GGA-PBEsol run on AgB in P63/mmc finished: formation energy = 0.5 eV per atom
GGA-PBEsol run on ZnHgSTe in P3m1 finished: formation energy = -0.3 eV per atom